Calculated properties

## Ni6Ge2Sb (P-62m)
DFT (r2SCAN) results
ε″ (interband, 3 eV): 9.6
ε″ (interband, 5 eV): 9.2

## C14 Laves phase ZrRe$_{2}$
DFT (r2SCAN) results
ε″ (interband, 0.5 eV): 72
ε″ (interband, 0.75 eV): 50
ε″ (interband, 1 eV): 38
ε″ (interband, 1.25 eV): 37
ε″ (interband, 1.5 eV): 40
ε″ (interband, 2 eV): 35

## LuOs2 (P63/mmc)
DFT (r2SCAN) results
ε″ (interband, 3 eV): 20
ε″ (interband, 5 eV): 11

## Ca3Ag8Sn (R3m)
DFT (r2SCAN) results
ε″ (interband, 0.5 eV): 131
ε″ (interband, 0.75 eV): 77
ε″ (interband, 1 eV): 51
ε″ (interband, 1.25 eV): 36
ε″ (interband, 1.5 eV): 22
ε″ (interband, 2 eV): 13

## Ba2Cu3Al5 (Ibam)
DFT (r2SCAN) results
ε″ (interband, 3 eV): 11
ε″ (interband, 5 eV): 5.2

## ScPd$_{2}$Sb (Fm$\bar{3}$m)
DFT (r2SCAN) results
ε″ (interband, 3 eV): 9.1
ε″ (interband, 5 eV): 12

## CaNi$_{5}$P$_{3}$ (Cmcm)
DFT (r2SCAN) results
ε″ (interband, 0.5 eV): 63
ε″ (interband, 0.75 eV): 37
ε″ (interband, 1 eV): 31
ε″ (interband, 1.25 eV): 28
ε″ (interband, 1.5 eV): 24
ε″ (interband, 2 eV): 17

## La2Ni3ZnGe4 (P-4m2)
DFT (r2SCAN) results
ε″ (interband, 0.5 eV): 42
ε″ (interband, 0.75 eV): 34
ε″ (interband, 1 eV): 25
ε″ (interband, 1.25 eV): 18
ε″ (interband, 1.5 eV): 14
ε″ (interband, 2 eV): 13

## Ti$_{4}$Mn$_{3}$Co (Pmmm)
DFT (r2SCAN) results
ε″ (interband, 3 eV): 19
ε″ (interband, 5 eV): 10

## MgZr$_{2}$Ga$_{2}$ (P4/mbm)
DFT (r2SCAN) results
ε″ (interband, 3 eV): 12
ε″ (interband, 5 eV): 10

## La$_{5}$NS$_{4}$ (R$\bar{3}$m)
DFT (r2SCAN) results
ε″ (interband, 0.5 eV): 20
ε″ (interband, 0.75 eV): 8.2
ε″ (interband, 1 eV): 4.3
ε″ (interband, 1.25 eV): 2.7
ε″ (interband, 1.5 eV): 1.7
ε″ (interband, 2 eV): 1.4

## Sc$_{5}$Mg$_{2}$Ni$_{2}$Pd (P4/mbm)
DFT (r2SCAN) results
ε″ (interband, 0.5 eV): 88
ε″ (interband, 0.75 eV): 64
ε″ (interband, 1 eV): 37
ε″ (interband, 1.25 eV): 24
ε″ (interband, 1.5 eV): 21
ε″ (interband, 2 eV): 13

## Ti3NbIn2 (P4/mmm)
DFT (r2SCAN) results
ε″ (interband, 0.5 eV): 49
ε″ (interband, 0.75 eV): 40
ε″ (interband, 1 eV): 35
ε″ (interband, 1.25 eV): 32
ε″ (interband, 1.5 eV): 29
ε″ (interband, 2 eV): 22

## BaMgPt2Zn (I-4m2)
DFT (r2SCAN) results
ε″ (interband, 3 eV): 11
ε″ (interband, 5 eV): 4.2

## CaMgZn (Cmcm)
DFT (r2SCAN) results
ε″ (interband, 0.5 eV): 60
ε″ (interband, 0.75 eV): 39
ε″ (interband, 1 eV): 33
ε″ (interband, 1.25 eV): 27
ε″ (interband, 1.5 eV): 20
ε″ (interband, 2 eV): 11

## VMnFeGe (F$\bar{4}$3m)
DFT (r2SCAN) results
ε″ (interband, 0.5 eV): 0.14
ε″ (interband, 0.75 eV): 1.1
ε″ (interband, 1 eV): 6.7
ε″ (interband, 1.25 eV): 16
ε″ (interband, 1.5 eV): 30
ε″ (interband, 2 eV): 64